GGA-PBEsol run on orthorhombic RuB2, vanadium on the ruthenium site, 1 of 8 replaced finished: density of states within about 0.4 eV of the Fermi level = 0.204 states/eV per atom
v2-sregTM run on (100) Pd6Cu2Ge surface (C2/m, monoclinic), 8.0 Å thick film (remark: doubtful) finished: density of states within about 0.2 eV of the Fermi level = 0.632 states/eV per atom
HSE06 run on MnBiO4, thin film exposing the (110) face, ~8 Å thick, indexed on the ordered crystal's axes, outermost O replaced by Se finished: density of states within about 0.2 eV of the Fermi level = 0.194 states/eV per atom, spin polarisation near the Fermi level = 100 %, largest spin moment on one atom = 3.248 μB
HISS run on (100) RuAsSe surface (P21/c, monoclinic), 11.2 Å thick film finished: electron affinity = 4.79 eV
MS0 run on (10-10) MgCuSb surface (P63mc, hexagonal), 15.0 Å thick film finished: density of states within about 0.2 eV of the Fermi level = 0.186 states/eV per atom
mBEEF run on InGaAs2 (P-4m2, tetragonal) finished: calculated band gap = 0.25 eV; vs lab value: Ga0.5In0.5As (alloy): band gap = 0.8 eV (polycrystal, 100 K, direct, n = 5e16 to 2.5e18 cm-3, photoconductivity)
GGA-PBEsol run on Ni5As (C2/m, monoclinic) finished: density of states within about 0.4 eV of the Fermi level = 1.289 states/eV per atom, shear modulus (Hill average) = 62.19 GPa, Young's modulus (Hill average) = 169.4 GPa, Poisson's ratio (Hill average) = 0.362, longitudinal speed of sound in a polycrystal = 5.550 km/s, transverse speed of sound in a polycrystal = 2.580 km/s
r²SCAN run on Ca2SnS4 (Pbam), neutral H interstitial, 28-atom cell, from the pure elements finished: defect formation energy = 0.82 eV
HSE06 run on (11-20) La2PTe surface (R3m, rhombohedral), 17.0 Å thick film finished: calculated band gap = 0.00 eV
HSE06 run on In2TiF6 (C2/m, monoclinic), chlorine on the fluorine site (site 1 of 2), 1 of 18 replaced finished: calculated widest gap near the Fermi level = 2.246 eV, calculated gap between filled and empty levels = 2.246 eV
r²SCAN run on (10-10) ZrAuIn surface (P-62m, hexagonal), 18.7 Å thick film finished: work function = 4.02 eV
HISS run on (11-20) Na4CdAs2 surface (R-3m, rhombohedral), 5.1 Å thick film finished: calculated smallest direct gap = 1.590 eV